Calculated properties

hexagonal Ba1 Pt1 Te1 [P63/mmc], neutral missing platinum atom (v_Pt), pure-element reservoirs, 24-atom supercell / PBEsol / formation energy 0.1 eV
tetragonal Fe1 Mo1 Pt14 [P4/mmm], neutral missing platinum atom (v_Pt) (site 4 of 5), pure-element reservoirs, 32-atom supercell / PBEsol / formation energy 1.4 eV
Mg2Ni3In3 [P63/mcm], neutral H interstitial, 32-atom cell, from the pure elements / HSE06 (remark: doubtful: it includes the strain energy of another functional's geometry) / formation energy -0.1 eV
Cd3Zn5Se8 [Pmm2], neutral Zn-on-Cd antisite (site 2 of 3), 32-atom cell, from the pure elements / HSE06 (remark: doubtful: it includes the strain energy of another functional's geometry) / formation energy -0.3 eV
monoclinic Mo9 Ni1 Si6 [C2], neutral missing silicon atom (v_Si) (next to 8 Mo and 2 Si), pure-element reservoirs, 32-atom supercell / r2SCAN / formation energy 2.3 eV
Sc4RuCu2Zn [R-3m], neutral Cu-on-Ru antisite, 32-atom cell, from the pure elements / SevenNet-0 (machine-learned potential) / formation energy 0.7 eV
trigonal Ag2 Ni7 [P-31m], neutral missing nickel atom (v_Ni) (next to 6 Ag and 6 Ni), 27-atom supercell, Ni-rich conditions / rVV10 (remark: doubtful: it includes the strain energy of another functional's geometry) / formation energy 0.1 eV
tetragonal As1 Ga1 In2 Sb2 [I-4m2], neutral missing antimony atom (v_Sb), pure-element reservoirs, 30-atom supercell / N12 (remark: doubtful: it includes the strain energy of another functional's geometry) / formation energy 2.2 eV
CaPt2B2C [I4/mmm], neutral Pt interstitial, 30-atom cell, from the pure elements / r2SCAN / formation energy 3.1 eV
monoclinic Ge3 Si1 [P21/m], neutral missing silicon atom (v_Si), Ge-rich growth conditions, 32-atom supercell, +2% in-plane biaxial strain, (001)-oriented (hexagonal parent {10-10}) / r2SCAN (remark: doubtful: it includes the strain energy of another functional's geometry) / formation energy 3.2 eV
orthorhombic Ag3 Nb1 Se2 Te2 [Cmm2], neutral native niobium interstitial (Nb_i), pure-element reservoirs, 32-atom supercell / r2SCAN+D3(BJ) (remark: doubtful: it includes the strain energy of another functional's geometry) / formation energy 1.1 eV
Pd3S4 [Fd-3m], neutral S-on-Pd antisite (6-fold site), 56-atom cell, S-rich / PET-MAD-S 1.6 (machine-learned potential) / formation energy 1.4 eV
rhombohedral Bi1 Cr1 F6 [R-3], neutral lithium interstitial (Li_i), pure-element reservoirs, 32-atom supercell / AM05 (remark: doubtful: it includes the strain energy of another functional's geometry) / formation energy -1.5 eV
Sr3Sc2Cu2O5Se2 [I4/mmm], neutral Sc vacancy, 28-atom cell, from the pure elements / SevenNet-l3i5 (machine-learned potential) / formation energy 10.7 eV
rhombohedral Mg1 Se5 Te2 Zn6 [R3m], neutral missing selenium atom (v_Se) (site 5 of 5), pure-element reservoirs, 42-atom supercell / HSE06 / formation energy 4.0 eV
orthorhombic Au1 Mg2 [Pnma], neutral magnesium antisite on the gold site (Mg_Au), 24-atom supercell, Au-rich conditions / PBEsol / formation energy 2.6 eV
orthorhombic Ag1 S4 Y1 Zr1 [Imma], neutral hydrogen interstitial (H_i), pure-element reservoirs, 28-atom supercell / r2SCAN / formation energy 1.1 eV
tetragonal Ba1 Mn2 O5 Sr1 [P4/mmm], neutral missing oxygen atom (v_O) (site 1 of 2), pure-element reservoirs, 36-atom supercell / r2SCAN (remark: not the ground state) / formation energy 3.7 eV
La6RhSn2 [P31m], neutral H interstitial, 27-atom cell, from the pure elements / HSE06 (remark: doubtful: it includes the strain energy of another functional's geometry) / formation energy -1.0 eV
orthorhombic Ca1 F6 Zr1 [Cmme], neutral calcium antisite on the zirconium site (Ca_Zr), pure-element reservoirs, 32-atom supercell / PET-OMat-S (machine-learned potential) (remark: doubtful: the cell's symmetry or starting geometry may have kept it from a lower structure) / formation energy 8.6 eV
Ba2MgAg2 [P4/mbm], neutral Ag interstitial, 30-atom cell, from the pure elements / r2SCAN / formation energy 0.3 eV
WMoS4, neutral S-on-W antisite in a sheet, 24-atom cell, from the pure elements / HSE06 / formation energy 7.0 eV
trigonal Ca3 Ga3 Pt1 Sn2 [P31m], neutral tin antisite on the gallium site (Sn_Ga), pure-element reservoirs, 27-atom supercell / r2SCAN / formation energy 0.0 eV
tetragonal Al5 Co4 Pt1 [P4/mmm], neutral missing cobalt atom (v_Co) (site 2 of 2), pure-element reservoirs, 40-atom supercell / HSE06 (remark: doubtful: it includes the strain energy of another functional's geometry) / formation energy 1.2 eV
rhombohedral Cd2 O6 Si1 Sn1 [R3], neutral cadmium antisite on the tin site (Cd_Sn), pure-element reservoirs, 40-atom supercell / r2SCAN+D3(BJ) / formation energy 5.0 eV
monoclinic Ge1 I2 Se1 Sr4 [P2/m], neutral missing selenium atom (v_Se), pure-element reservoirs, 32-atom supercell / r2SCAN+D3(BJ)-ATM / formation energy 5.1 eV
tetragonal Ag1 Au4 Sn3 Sr2 [P-4m2], neutral gold antisite on the tin site (Au_Sn) (4-fold site), pure-element reservoirs, 30-atom supercell / r2SCAN / formation energy 0.7 eV
rhombohedral C5 O3 Ti8 [R-3m], neutral missing titanium atom (v_Ti) (next to 4 C and 2 O), pure-element reservoirs, 32-atom supercell / r2SCAN-L (remark: doubtful: it includes the strain energy of another functional's geometry) / formation energy 4.5 eV
orthorhombic Al1 In3 Sb4 [Amm2], neutral aluminum antisite on the indium site (Al_In) (site 2 of 2), pure-element reservoirs, 32-atom supercell / r2SCAN / formation energy 0.0 eV
cubic Al1 Y1 [Pm-3m], neutral aluminum antisite on the yttrium site (Al_Y), 32-atom supercell, Al-rich conditions / LDA (remark: doubtful: it includes the strain energy of another functional's geometry) / formation energy 0.5 eV
triclinic Cd2 O7 P2 [P-1], neutral missing oxygen atom (v_O) (site 1 of 7), pure-element reservoirs, 44-atom supercell / SevenNet-l3i5 (machine-learned potential) / formation energy 4.0 eV
trigonal Fe2 O9 Sn1 Sr3 [P-3], neutral tin antisite on the iron site (Sn_Fe), pure-element reservoirs, 45-atom supercell / r2SCAN / formation energy -0.6 eV